DFT results

Compound  Symmetry  System  Method  Remark  DOS near E_F (about ±0.4 eV) [states/eV per atom]
tetragonal ReWO₆  P4/mmm, #123  vanadium-on-Re substitution, on 1 of 4 sublattice sites  DFT-PBEsol  doubtful  0.136
cubic Ir₇Sc₄Si₆  Im-3m, #229  -  DFT-r2SCAN  -  0.393
tetragonal SrSi₂ (strontium disilicide)  I4₁/amd, #141  -  DFT-PBEsol  -  0.282
monoclinic PtSSe  C2/m, #12  Sb-on-Pt substitution (next to 2 S and 4 Se), 12.5% Sb doping  DFT-PBE  doubtful  0.239
cubic AlInPt  F-43m, #216  neutral Al antisite on the Pt site, periodic cell with 24 atoms  revTPSS  -  0.366
tetragonal NiRuSi₂  P4/mmm, #123  Ir-on-Ru substitution, on 1 of 8 sublattice sites  DFT-PBEsol  -  0.375
rhombohedral Al₄CuRu  R-3m, #166  neutral Ru vacancy, periodic cell with 24 atoms  DFT-PBE  -  0.403
cubic ordered GaSb₀.₇₅P₀.₂₅  P-43m, #215  -  DFT-r2SCAN  -  0.030
cubic Co₇Sc₄Ge₆  Im-3m, #229  -  DFT-r2SCAN  -  0.546
hexagonal CuCaP  P6₃/mmc, #194  Au-on-Cu substitution, on 1 of 8 sublattice sites  DFT-r2SCAN  doubtful: the average over energy may be far from the value at the Fermi level itself, and can even change the other way  0.171
W2ReMoS7Se  Pm  -  optB88-vdW  -  0.226
monoclinic Ti₂ZrHf₃N₆  Pm, #6  -  DFT-PBE  -  0.368